Simulation summary

When GaN(10-10), with one NH2 on each top Ga and one H on each top N, after adsorbing 6.1 HCl per nm² (0.99 nm² cell) is calculated with r2SCAN+rVV10, the highest occupied state of the slab's upper half relative to the vacuum level is -5.76 eV and the local LUMO energy in the slab's upper half (vacuum level as zero) is -3.57 eV.
When potassium substituting for barium in tetragonal barium metatitanate is calculated with HSE06 (remark: the perfect host is probably unstable at 0 K; the host's gap is unsure; not checked against measurements), the ε(+1/−1) − Ev is 0.56 eV and the Ec − ε(+1/−1) is 2.78 eV.
We ran rev-vdW-DF2 on the transfer of one hydrogen atom from SiH2I2* to the surface, leaving SiHI2*, on NiSi(111) (Ni/Si-terminated, 2.6 preadsorbed PF3/nm²) (1.16 nm² of surface per periodic cell) (remark: this method missed its lab check on clean surfaces' barriers; it may split as it lands; the barrier may be too high, as the path starts above the reactants' lowest state; the layer rearranges into a higher form than its reference, and a lower one may exist) and found that its forward barrier Ea,fwd, referenced to the adsorbed reactant is 0.60 eV.
When Ti(CH3)Cl3* dissociation into Ti(CH3)Cl2* and Cl* on Al-terminated Al3Ti(110) with 17.9 preadsorbed Ti atoms per nm² (1.4 nm² of surface per periodic cell) is calculated with rev-vdW-DF2 (remark: the surface itself rearranges; the program warned about an electronic state), the length of the breaking Ti-Cl bond in the transition state is 3.07 Å, the magnitude of the imaginary frequency at the transition state in the rigid-slab approximation is 57 cm^-1, the q_ads(TS), net Bader charge is -2.17 e and the ΔE_ZPE‡ for the forward reaction is -0.01 eV.
We ran HSE06 on r2SCAN geometries on an In atom (bonded to 5 O and 1 H; to 6 O without the defect; 1.92 Å from the defect) at an O vacancy holding one H (charge -1; as H on metal; the missing O was bonded to 2 In and 1 Ga; nearest metals In at 1.9 Å, In at 2.0 Å, Ga at 2.8 Å, In at 3.4 Å and In at 3.4 Å) in amorphous indium gallium oxide with an atomic In:Ga ratio of 2:1 (remark: such values missed their lab check, which had only other elements; a learned potential made the glass; it may ionize in a larger cell; metals trap two of the electrons, and in HSE06 such forms are almost never as stable as charge +1; includes a lasting rearrangement of the glass) and found that its nuclear quadrupole interaction constant C_Q(¹¹⁵In) is -189 MHz.
When Ga_Hf point defect close to the interface of amorphous HfO2 on amorphous InGa3Zn2O8 (interface 2, depth 1.5 Å into a-HfO2, 6 oxygen neighbors) is calculated with TASK (remark: one site in one model; a metastable level in HSE06; includes a wider rearrangement of the stack; involves a charge at which the stack's own anions bond to each other; the same calculation in HSE06 missed its lab check), the (+1/0) charge transition level above the VBM of amorphous InGa3Zn2O8 is 0.07 eV.
When an O atom (bonded to 3 Ga; 2.67 Å from the defect) at an O vacancy with two H 2.7 and 4.2 Å away (charge +2; as one H on metal and a hydroxyl; the missing O was bonded to 3 Ga; the metals nearest to the vacant site are Ga at 2.0 Å, Ga at 2.1 Å, Ga at 2.4 Å, Ga at 2.8 Å and Ga at 3.4 Å) in amorphous gallium zinc oxide with an atomic Ga:Zn ratio of 5:1 is calculated with LAK on r2SCAN geometries (remark: such values missed their lab check; a learned potential made the glass), the ¹⁷O quadrupolar coupling constant C_Q is 4.97 MHz.
When the reaction HCl* → Cl* + H* on Si-terminated IrSi(011) (axes b < a < c) precovered with 10.2 P per nm² (1.57 nm² cell) is calculated with optB88-vdW//rev-vdW-DF2 (remark: the same calculation in rev-vdW-DF2 missed its lab check on clean surfaces' barriers; the surface itself rearranges), the forward barrier Ea,fwd, referenced to the adsorbed reactant is 0.49 eV, the transition-state energy referenced to the vapour-phase reactant is 0.20 eV and the transition-state destabilization relative to the clean surface, both energies referenced to the gas (positive = less stable) is 0.46 eV.
We ran HSE06 ΔSCF on r2SCAN geometries on a Zn atom (neighbours O at 1.94, 2.00 and 2.02 Å; H at 1.61 Å; nearest metal In at 2.85 Å; 1.61 Å from the defect) at an O vacancy with one H 4.0 Å away (charge -1; as H on metal; the missing O was bonded to 4 Zn; the metals nearest to the vacant site are In at 1.9 Å, Zn at 2.0 Å, Zn at 2.0 Å, Zn at 2.0 Å and In at 3.2 Å) in amorphous indium zinc oxide with an atomic In:Zn ratio of 1:5 (remark: not checked against measurements; a learned potential made the glass; it may ionize in a larger cell; metals trap two of the electrons, and in HSE06 such forms are almost never as stable as charge +1; without the cell's charged background, about 0.2 eV higher per unit of positive charge) and found that its zinc 2p core-level binding energy minus its mean value in the film without defects is -0.09 eV.
We ran binary-encounter-Bethe (BEB) theory on G0W0 levels//ωB97X-D3(BJ) on gaseous SnH(NH2)3 (name: triamidohydridotin) (remark: not checked against measurements) and found that its electron kinetic energy at the ionisation cross-section peak (E_peak) is 71 eV.
We ran r2SCAN on r2SCAN+rVV10 geometries on a C atom (in C9H24HfN3; bonded to 3 H and N; one of 3 alike) of the adsorbed product of the step O-H* + Hf(NEtMe)4 → O-Hf(NEtMe)3* + HNEtMe on hydroxylated α-Al2O3(0001) termination with 15.3 μ-OH/nm² (surface coverage 0.73 nm⁻²) (remark: the product may have lower forms) and found that its atoms-in-molecules (AIM) charge on C in the ground state is 0.34 e and its CLS_max − CLS_min for C 1s over like atoms (initial state) is 0.38 eV.
When the etch step (*O)3Si(OSi(CH3)3) + HF(g) + HF(g) → (*O)3SiF + HF(g) + Si(CH3)3(OH)(g) (HF replacing OSi(CH3)3, with a second HF as the proton's relay) on a-SiO2 with 2.1 OSiMe3/nm² and 2.1 OH/nm² (reacting Si initially has O nearest neighbors at 1.59, 1.61, 1.65 and 1.65 Å and loses its bond to the one at 1.59 Å, 1.45 nm² cell) is calculated with RPBE//r2SCAN+rVV10 (remark: r2SCAN+rVV10 missed its lab check on barriers; one patch of a glass that a learned potential made; one site of one small amorphous model), the activation energy from the adsorbed state is 0.86 eV, the transition-state energy relative to the separated reactants is 0.82 eV and the effective activation energy Ea,eff (largest rise from any state to any subsequent state, desorption included) is 0.86 eV.
When an O atom (neighbours In at 2.08 Å (which has 5 O), In at 2.10 Å (6 O), In at 2.13 Å (5 O); 2.38 Å from the defect) at an O vacancy (charge +2; the missing O was bonded to 3 In and 1 Ga; nearest metals In at 2.1 Å, Ga at 2.2 Å, In at 2.3 Å, In at 2.6 Å and Ga at 3.4 Å) in amorphous indium gallium oxide with an atomic In:Ga ratio of 1:1 is calculated with LAK on r2SCAN geometries (remark: such values missed their lab check; a learned potential made the glass), the ¹⁷O quadrupolar coupling constant C_Q is 2.59 MHz and the quadrupole asymmetry parameter η is 0.49.
When cadmium substituting for rhodium in cubic RhAl (rhodium aluminide) (Pm-3m) (chemical potentials bounded by the elemental phases or spontaneous vacancy formation, competing compounds not considered) is calculated with RPBE on r2SCAN geometries (remark: not checked against measurements; may not be converged with the cell's size), the heat of solution of bulk cadmium at the Rh-rich limit is 3.50 eV and the heat of solution of bulk cadmium at the Al-rich limit is 1.92 eV.
We ran r2SCAN + defect scattering theory on a complex of oxygen in an interstitial position and an yttrium-site vacancy in hexagonal Al3Y (P63/mmc) (remark: not checked against measurements) and found that its isotropic average of the dilute-limit defect resistivity per at.% is 61.3 μΩ cm per at.%, its dilute-limit defect resistivity per at.% for current along a is 81.9 μΩ cm per at.% and its specific residual resistivity along the c axis (dilute limit) is 20.2 μΩ cm per at.%.
We ran PBEsol ΔSCF on r2SCAN geometries on platinum substituting for titanium in rutile (titanium(IV) oxide) (charge -2, atom: Pt with 6 O at 2.02 to 2.05 Å, part of the defect) (remark: such values missed their lab check, which had only other elements; the ground state's spin is unsure; less sure, as charge may have moved towards the hole) and found that its ΔEB(Pt 4f) relative to Pt_Ti (q = 0) is -1.91 eV.
When Si-O bond breaking by H2O, with assistance from H3PO4, in the water-solvated Si(OSiH3)2Cl-OSiH3 cluster model of SiO2 (3 extra explicit H2O, [etchant] = 1 M, associative pathway) is calculated with r2SCAN-D4/SMD//B3LYP-D4 (remark: this method missed its lab check; a structure keeps a stray imaginary mode), the ΔG‡ at 25 °C (maximum rise in G from the reactants or any prior minimum) is 58.1 kJ mol⁻¹ and the log10 k (Eyring, per bond, k in s⁻¹, 25 °C, 1 M etchant) is 2.6.
We ran HSE06 on a complex of titanium substituting for hafnium and zirconium substituting for hafnium in polar orthorhombic hafnium(IV) oxide (Pca21) (charge -1, spin 1/2, about C1 symmetry, nucleus: O with 3 Hf at 2.09 to 2.20 Å and 1 Ti at 2.18 Å, 2.18 Å from the atom with the most spin) (remark: the electron may be partly the host's own) and found that its ¹⁷O A-tensor eigenvalue of smallest magnitude is -2.27 MHz, its ¹⁷O A-tensor eigenvalue of intermediate magnitude is 3.42 MHz, its largest-magnitude principal value of the ¹⁷O hyperfine tensor is 4.31 MHz and its core spin-polarisation contribution to A_iso(¹⁷O) is 0.30 MHz.
We ran r²SCAN on antimony replacing sulfur at the intrinsic stacking fault on the (111) plane in cubic ZnS (zinc monosulfide) (F-43m) (q = -1) (remark: not checked against measurements) and found that its dopant segregation energy at the site closest to the fault plane, taken from the side of the polar fault with the lower dopant energy, negative values meaning segregation is favored is 0.016 eV and its minimum segregation energy over sites near the planar fault, for the side of the polar fault on which the defect has the lower energy, negative if bound to the fault is 0.006 eV.
We ran HSE06 on Cu_In point defect close to the interface of amorphous HfO2 on amorphous In3GaZn2O8 (interface 2, depth 0.6 Å into a-In3GaZn2O8, 6 oxygen neighbors) (remark: one site in one model; includes a wider rearrangement of the stack; involves a charge at which the stack's own anions bond to each other; a broken-symmetry spin state; includes rebonding) and found that its ε_vert(+2→+1) − E_VBM(a-In3GaZn2O8) is 2.46 eV, its lattice relaxation energy following the vertical +2 → +1 transition is 1.41 eV, its ε_vert(+1→+2) − E_VBM(a-In3GaZn2O8) is 0.20 eV, its lattice relaxation energy following the vertical +1 → +2 transition is 0.84 eV and its offset ΔQ of the potential energy minima in the configuration coordinate diagram, +2/+1 is 5.9 amu^½ Å.
When a complex of silicon substituting for arsenic and a gallium-site vacancy in zinc-blende gallium monoarsenide (lowest-energy configuration for each charge state) is calculated with HSE06 (remark: the pair may not be bound; it may have changed its form), the charge transition level ε(-2/-3) relative to the VBM at -2% biaxial strain in the (001) plane, most favorable defect orientation is 1.178 eV.
When the reaction N-H* + SiH2(NMe2)2 → N-SiH2(NMe2)* + HNMe2 (first ligand exchange) on β-Si3N4(0001) with respective NH2 and NH surface densities of 6.0 and 6.0 nm⁻² (calculated in a cell of 1.50 square nanometers) is calculated with RPBE//r2SCAN+rVV10 (remark: not checked against measurements), the E_ads before reaction (negative = bound) is 0.46 eV, the E_rxn (non-interacting reactants to non-interacting products) is 0.05 eV, the overall reaction energy at the most favourable site found (isolated reactants → isolated products) is 0.06 eV, the relative energy of the adsorbed product state before desorption (separated reactants = 0) is 0.30 eV and the desorption energy of the gaseous byproduct is -0.25 eV.
When a C atom (in C3H9Si; bonded to 3 H and Si) of reacted SiMe3Cl (split into C3H9Si (on Ta) and Cl (on Ta)) on clean (110) surface of tantalum (surface coverage 0.81 nm⁻²) is calculated with r2SCAN+rVV10 (remark: other products may be lower), the d_min(C–H) is 1.09 Å, the length of the longest carbon–hydrogen bond is 1.10 Å, the interatomic distance between bonded C and Si atoms is 1.89 Å and the z − z(top heavy atom of the adsorbate-free surface) is 3.5 Å.
When randomly distributed substitutional Mg on Al sites in cubic Al3Sc (scandium trialuminide) (Pm-3m) (2.9 defects per 100 lattice sites, i.e. 4% of the Al sublattice) is calculated with PBEsol, the RMS atomic displacement from lattice sites is 0.03 Å and the max. principal strain vs. ideal crystal of equal volume, any cell, ±2 % points is 0.1 %.